compound & symmetry & theory & result \\
\hline
Ru$_3$Rh$_2$Al$_5$ & P2/m & MACE-MPA-0 (machine-learned potential) & shear modulus (Hill average) 130.8 GPa; Young's modulus (Hill average) 322.6 GPa; Poisson's ratio (Hill average) 0.233; longitudinal speed of sound in a polycrystal 6.904 km/s; transverse speed of sound in a polycrystal 4.072 km/s; elastic Debye temperature 563.4 K \\
Zr$_6$C$_2$O & P$\bar{3}$1m & MACE-MPA-0 (machine-learned potential) & shear modulus (Hill average) 66.33 GPa; Young's modulus (Hill average) 171.2 GPa; elastic constant C11 260.3 GPa; elastic constant C12 77.42 GPa; elastic constant C13 81.05 GPa; elastic constant C33 228.4 GPa \\